Simulation summary

YSc3Cu2 (space group Pmc21) by r2SCAN -> EFG Vzz (Y) -3.83 ×10²¹ V/m², (Vxx − Vyy)/Vzz at the Y site 0.33
monoclinic C12H24HgI2O6 (space group #12) by r2SCAN+rVV10 -> EFG Vzz (I) 67.8 ×10²¹ V/m², (Vxx − Vyy)/Vzz at the I site 0.03, size of the I NMR quadrupolar coupling CQ 1127 MHz, maximum iodine nuclear quadrupole resonance (NQR) frequency 338 MHz
Sr3PdAu3 (space group C2/m) by r2SCAN -> EFG Vzz (Pd) 7.95 ×10²¹ V/m², (Vxx − Vyy)/Vzz at the Pd site 0.47, size of the Pd NMR quadrupolar coupling CQ 127 MHz, maximum palladium nuclear quadrupole resonance (NQR) frequency 36.6 MHz
SrTe2 (space group I4/mcm) by r2SCAN+rVV10 -> EFG Vzz (Sr) 0.21 ×10²¹ V/m², (Vxx − Vyy)/Vzz at the Sr site 0.00, size of the Sr NMR quadrupolar coupling CQ 1.57 MHz, maximum strontium nuclear quadrupole resonance (NQR) frequency 0.261 MHz, EFG Vzz (Te) 75.8 ×10²¹ V/m², (Vxx − Vyy)/Vzz at the Te site 0.10
orthorhombic InAgCa2 (space group #51) by r2SCAN -> EFG Vzz (Ag) -1.33 ×10²¹ V/m², (Vxx − Vyy)/Vzz at the Ag site 0.74, EFG Vzz (In) -1.43 ×10²¹ V/m², (Vxx − Vyy)/Vzz at the In site 0.43, size of the In NMR quadrupolar coupling CQ 26.8 MHz, maximum indium nuclear quadrupole resonance (NQR) frequency 4.39 MHz
monoclinic Zn8AuRh2 (space group #12) by r2SCAN -> EFG Vzz (Rh) -3.18 ×10²¹ V/m², (Vxx − Vyy)/Vzz at the Rh site 0.82
tetragonal CuIrSr2N (space group #123) by r2SCAN -> EFG Vzz (Sr) -10.2 ×10²¹ V/m², (Vxx − Vyy)/Vzz at the Sr site 0.33, size of the Sr NMR quadrupolar coupling CQ 75.6 MHz, maximum strontium nuclear quadrupole resonance (NQR) frequency 12.5 MHz, EFG Vzz (Cu) -0.88 ×10²¹ V/m², (Vxx − Vyy)/Vzz at the Cu site 0.00
TaNb2In (space group Cmmm) by r2SCAN -> EFG Vzz (Ta) -6.04 ×10²¹ V/m², (Vxx − Vyy)/Vzz at the Ta site 0.04, size of the Ta NMR quadrupolar coupling CQ 463 MHz, maximum tantalum nuclear quadrupole resonance (NQR) frequency 99.2 MHz, EFG Vzz (Nb) -4.92 ×10²¹ V/m², (Vxx − Vyy)/Vzz at the Nb site 0.70
orthorhombic AuCu2Pt2 (space group #65) by r2SCAN -> EFG Vzz (Cu) 0.98 ×10²¹ V/m², (Vxx − Vyy)/Vzz at the Cu site 0.90, size of the Cu NMR quadrupolar coupling CQ 5.19 MHz, maximum copper nuclear quadrupole resonance (NQR) frequency 2.93 MHz
tetragonal SrTe3 (space group #123) by r2SCAN+rVV10 -> EFG Vzz (Sr) 1.27 ×10²¹ V/m², (Vxx − Vyy)/Vzz at the Sr site 0.00, size of the Sr NMR quadrupolar coupling CQ 9.38 MHz, maximum strontium nuclear quadrupole resonance (NQR) frequency 1.56 MHz
BaIrO5 (space group P-1) by r2SCAN -> EFG Vzz (Ba) 4.43 ×10²¹ V/m², (Vxx − Vyy)/Vzz at the Ba site 0.84, size of the Ba NMR quadrupolar coupling CQ 25.3 MHz, maximum barium nuclear quadrupole resonance (NQR) frequency 14.1 MHz
monoclinic IrRhCa2O6 (space group #12) by r2SCAN -> EFG Vzz (Ca) 0.83 ×10²¹ V/m², (Vxx − Vyy)/Vzz at the Ca site 0.25, size of the Ca NMR quadrupolar coupling CQ 0.823 MHz, maximum calcium nuclear quadrupole resonance (NQR) frequency 0.175 MHz, EFG Vzz (Rh) -4.47 ×10²¹ V/m², (Vxx − Vyy)/Vzz at the Rh site 0.43